Task: estimate the r2SCAN meta-GGA result for Al10Ba3GeO20 (space group C2/m).
Answer: rms displacement along one axis at 298 K (Ba) 0.087 Å, rms displacement along one axis at 298 K (Al) 0.064 Å, rms displacement along one axis at 298 K (Ge) 0.056 Å and rms displacement along one axis at 298 K (O) 0.080 Å

Q: What does r2SCAN+rVV10 and r2SCAN give for fluorosulfuric acid (space group P2_12_12_1)?
A: The elastic constant (C44) is 12.6 GPa, the elastic constant (C55) is 7.7 GPa and the elastic constant (C66) is 7.3 GPa.